DFT results

a parallel bilayer of MgCl2 on PtS2 in AbC CaB stacking, sites lettered from the bottom, anions in capitals, strained to a common lattice / DFT-LDA (remark: not checked against measurements) / E − E(AbC AbC) 46.28 meV per unit cell / spacing of the atomic planes bounding the van der Waals gap 3.614 Å / potential step ΔV (upper minus lower vacuum) 73.1 mV
PtSSe/ZrS2 van der Waals bilayer midway between AbC AbC and AbC BcA stacking, upper PtSSe layer with S facing ZrS2, Se facing vacuum and Pt in between, stacking sequence read from the bottom up, capital letters denote anions, lattice-matched by strain / HSE06-D3(BJ) on r²SCAN+rVV10 geometries (remark: not checked against measurements; sensitive to the layer spacing, which this method didn't relax) / E − E(AbC AbC) 52.50 meV per unit cell
a parallel bilayer of CdCl2 in AbC BcA stacking, sites lettered from the bottom, anions in capitals / r²SCAN+rVV10 (remark: not checked against measurements) / E − E(AbC AbC) -3.02 meV per unit cell
parallel bilayer of CdI2-type ZnCl2 on PtS2 in AbC CaB stacking, stacking sequence read from the bottom up, capital letters denote anions, lattice-matched by strain / DFT-LDA (remark: not checked against measurements) / E − E(AbC AbC) 48.43 meV per unit cell / spacing of the atomic planes bounding the van der Waals gap 3.603 Å / potential step ΔV (upper minus lower vacuum) 75.0 mV
a bilayer of ZrSSe (Se-Zr-S from the bottom) on HfSe2 midway between AbC AbC and AbC BcA stacking, sites lettered from the bottom, anions in capitals, strained to a common lattice / optB86b-vdW (remark: not checked against measurements; sensitive to the choice of valence shells) / E − E(AbC AbC) 31.92 meV per unit cell / spacing of the atomic planes bounding the van der Waals gap 3.184 Å
HfSSe/HfS2 van der Waals bilayer midway between AbC AbC and AbC BcA stacking, upper HfSSe layer with S facing HfS2, Se facing vacuum and Hf in between, stacking sequence read from the bottom up, capital letters denote anions, lattice-matched by strain / optB86b-vdW (remark: not checked against measurements; sensitive to the choice of valence shells) / E − E(AbC AbC) 25.38 meV per unit cell / spacing of the atomic planes bounding the van der Waals gap 3.110 Å